DFT results

When the (001) surface of RbGd2CuSe4 (space group Cmcm, #63) (outermost layer a half layer of RbCuSe, subsurface Se) is calculated with r2SCAN+rVV10, the Cu surface-atom displacement along the outward normal, referenced to the slab center is -0.32 Å, the Se surface-atom displacement along the outward normal, referenced to the slab center is 0.11 Å and the Rb surface-atom displacement along the outward normal, referenced to the slab center is -0.24 Å.
We ran r²SCAN on the (010) surface of Ba2MgO3 (space group C2/c, #15) (outermost layer 2 Ba, subsurface 2 O) and found that its Ba surface-atom displacement along the outward normal, referenced to the slab center is -0.12 Å.
We ran r2SCAN+rVV10 on the (102) surface of MgZnTe2 (space group I-42d) (ending in Te over Mg2Zn2Te2) and found that its Te surface-atom displacement along the outward normal, referenced to the slab center is 0.18 Å.
When the (010) surface of Ba3Cu2Ag4 (space group C2/m, #12) (outermost layer Ba3Cu2Ag4, subsurface Ba3Cu2Ag4) is calculated with r²SCAN, the Ba surface-atom displacement along the outward normal, referenced to the slab center is -0.14 Å and the Cu surface-atom displacement along the outward normal, referenced to the slab center is -0.18 Å.
When the (011) surface of Ba6Bi2Te3O18 (space group Immm) (ending in Ba over O and 2 O) is calculated with r²SCAN, the Ba surface-atom displacement along the outward normal, referenced to the slab center is -0.30 Å.
We ran r²SCAN on the (001) surface of perovskite YRuO3 (outermost layer 2 O, subsurface O) and found that its O surface-atom displacement along the outward normal, referenced to the slab center is -0.14 Å.
We ran r²SCAN on the (10-10) surface of wurtzite beryllium telluride (outermost layer BeTe, subsurface BeTe) and found that its Be surface-atom displacement along the outward normal, referenced to the slab center is -0.55 Å and its Te surface-atom displacement along the outward normal, referenced to the slab center is 0.12 Å.
We ran r²SCAN on the (100) surface of Cu5Cr2O10 (space group P-1, #2) (outermost layer Cu, subsurface O) and found that its Cu surface-atom displacement along the outward normal, referenced to the slab center is -0.66 Å.
When the (100) surface of Ta8Fe (space group I4/mmm, #139) (outermost layer 3 Ta, subsurface Ta2Fe) is calculated with r²SCAN, the Ta surface-atom displacement along the outward normal, referenced to the slab center is -0.15 Å.
We ran r2SCAN+rVV10 on the (111) surface of Ba3SiI2 (space group Fddd, #70) (outermost layer Ba, subsurface I) and found that its Ba surface-atom displacement along the outward normal, referenced to the slab center is -0.30 Å.
We ran r²SCAN on the (010) surface of Sc5Zr4N10 (space group C2/m, #12) (outermost layer Sc5Zr4N10, subsurface Sc5Zr4N10) and found that its Sc surface-atom displacement along the outward normal, referenced to the slab center is -0.05 Å and its Zr surface-atom displacement along the outward normal, referenced to the slab center is -0.10 Å.
We ran r²SCAN on the (51-2) surface of Sr6Mg7H26 (space group C2/m) (ending in half a plane of H over H, H, half a plane of H and 2 H) and found that its H surface-atom displacement along the outward normal, referenced to the slab center is -0.58 Å.
When the (10-11) surface of alpha-hexacelsian (barium aluminosilicate) (outermost layer AlO, subsurface O) is calculated with r²SCAN, the O surface-atom displacement along the outward normal, referenced to the slab center is -0.08 Å and the Al surface-atom displacement along the outward normal, referenced to the slab center is -0.85 Å.
When the (102) surface of ordered Ga0.5Al0.5N (space group I-42d, #122) (outermost layer GaAlN2, subsurface GaAlN2) is calculated with r²SCAN, the N surface-atom displacement along the outward normal, referenced to the slab center is 0.00 Å, the Al surface-atom displacement along the outward normal, referenced to the slab center is -0.20 Å and the Ga surface-atom displacement along the outward normal, referenced to the slab center is -0.19 Å.
When the (111) surface of Heusler Ni2HfAl (space group Fm-3m) (ending in half a plane of Al over Ni) is calculated with r²SCAN, the Al surface-atom displacement along the outward normal, referenced to the slab center is -0.20 Å.
When the (111) surface of Lu2O3 (space group Ia-3) (ending in 3 O over 3 O and 3 O) is calculated with r²SCAN, the O surface-atom displacement along the outward normal, referenced to the slab center is -0.06 Å.
We ran r2SCAN+rVV10 on the (011) surface of PbS (space group Pnma) (ending in Pb over S) and found that its Pb surface-atom displacement along the outward normal, referenced to the slab center is -0.28 Å.
When the (1-10) surface of AgP15 (space group P-1, #2) (outermost layer P, subsurface 2 P, 2 P, P and P) is calculated with r2SCAN+rVV10, the P surface-atom displacement along the outward normal, referenced to the slab center is 0.14 Å.
When the (01-12) surface of BCAO (BaCo2(AsO4)2) (space group R-3, #148) (outermost layer O, subsurface Co) is calculated with r2SCAN+U, the O surface-atom displacement along the outward normal, referenced to the slab center is 0.00 Å.
We ran r²SCAN on the (11-2) surface of Ca2TeO5 (space group C2/c, #15) (outermost layer O, subsurface 2 O) and found that its O surface-atom displacement along the outward normal, referenced to the slab center is -0.07 Å.
We ran r²SCAN on the (101) surface of Ag6SiO4(SO4) (space group I41/amd, #141) (outermost layer a half layer of Ag2O2, subsurface 2 O) and found that its Ag surface-atom displacement along the outward normal, referenced to the slab center is -0.68 Å and its O surface-atom displacement along the outward normal, referenced to the slab center is 0.20 Å.
When the (0001) surface of LaSeF (space group P63/mmc) (ending in half a plane of LaF over Se) is calculated with r²SCAN, the La surface-atom displacement along the outward normal, referenced to the slab center is -0.42 Å and the F surface-atom displacement along the outward normal, referenced to the slab center is 0.72 Å.
We ran r²SCAN on the (10-10) surface of YbPdSn (space group P-62m) (ending in half a plane of YbPdSn over Sn) and found that its Sn surface-atom displacement along the outward normal, referenced to the slab center is 0.02 Å, its Pd surface-atom displacement along the outward normal, referenced to the slab center is -0.27 Å and its Yb surface-atom displacement along the outward normal, referenced to the slab center is -0.23 Å.
When the (112) surface of AgPtF6 (space group P-1, #2) (outermost layer F, subsurface F and 4 F) is calculated with r²SCAN, the F surface-atom displacement along the outward normal, referenced to the slab center is 0.04 Å.
We ran r²SCAN on the (010) surface of SRO (SrRuO3) (space group C2221, #20) (outermost layer a half layer of Sr2O2, subsurface 2 O) and found that its Sr surface-atom displacement along the outward normal, referenced to the slab center is -0.35 Å and its O surface-atom displacement along the outward normal, referenced to the slab center is -0.23 Å.
We ran r²SCAN on the (001) surface of SmAuAl (space group Pnma, #62) (outermost layer Al, subsurface Au) and found that its Al surface-atom displacement along the outward normal, referenced to the slab center is -0.04 Å.
When the (10-10) surface of Sc3Ru3GeP2 (space group P-62m, #189) (outermost layer Sc, subsurface P) is calculated with r²SCAN, the Sc surface-atom displacement along the outward normal, referenced to the slab center is -0.15 Å.
When the (110) surface of Ag2InSnS4 (space group Pmn21, #31) (outermost layer Sn, subsurface S) is calculated with r2SCAN+rVV10, the Sn surface-atom displacement along the outward normal, referenced to the slab center is 0.21 Å.
When the (210) surface of calcium nitride fluoride (Ca2NF) (space group Fd-3m, #227) (outermost layer Ca, subsurface Ca2N2F2) is calculated with r²SCAN, the Ca surface-atom displacement along the outward normal, referenced to the slab center is -0.13 Å.
We ran r²SCAN on the (201) surface of V3B2 (space group P4/mbm, #127) (outermost layer B, subsurface V) and found that its B surface-atom displacement along the outward normal, referenced to the slab center is -0.07 Å.
When the (100) surface of MgTe (space group F-43m) (ending in half a plane of Mg over Te) is calculated with r2SCAN+rVV10, the Mg surface-atom displacement along the outward normal, referenced to the slab center is -2.53 Å.
We ran r²SCAN on the (010) surface of lanthanum metaphosphate (LaP3O9) (space group C2221, #20) (outermost layer 2 O, subsurface 2 P) and found that its O surface-atom displacement along the outward normal, referenced to the slab center is 0.03 Å.